First-principles data

Q: What does r2SCAN+rVV10 give for CsRb3Cd4Cl12 [Im-3]?
A: The magnetic moment is 0.00 μB per atom.

Q: What does r²SCAN give for Sc3Zr6C8 [P1]?
A: The magnetic moment is 0.05 μB per atom.

Q: What does r²SCAN give for LuHf2Pt3Sn2Bi [Cmc2_1]?
A: The magnetic moment is 0.00 μB per atom.

Task: estimate the r²SCAN result for Sn3VMo3SbO16 [P2_1/m].
Answer: magnetic moment 0.00 μB per atom

Q: What does r²SCAN give for HfGeTe [P4/nmm]?
A: The magnetic moment is 0.00 μB per atom.

Task: estimate the r²SCAN result for Cu2ZnGeO4 [P2/c].
Answer: magnetic moment 0.00 μB per atom

Q: What does r²SCAN give for Li2MgHf2N4 [P3m1]?
A: The magnetic moment is 0.00 μB per atom.

Task: estimate the r²SCAN result for LiMnPd14S16 [Cm] (remark: the magnetic order is undecided).
Answer: magnetic moment 0.13 μB per atom